DFT results

The reaction O-H* + O-AlCl2* → (O)2AlCl* + HCl (later ligand exchange; following O-H* + AlCl3 → O-AlCl2* + HCl; the grafted Al is bonded to one O and one OH of the surface) on α-cristobalite SiO2(101) with 4.9 single Si-OH groups per nm² (surface cell area 1.63 nm²) was studied in HSE06-D3(BJ)//r2SCAN+rVV10 (remark: r2SCAN+rVV10 missed its lab check on barriers; a lower path may exist), where its E_a equals 1.30 eV, its reverse reaction barrier relative to the adsorbed product state equals 0.04 eV and its ΔE‡_overall, largest rise from any state to a subsequent one, desorption step included equals 1.50 eV.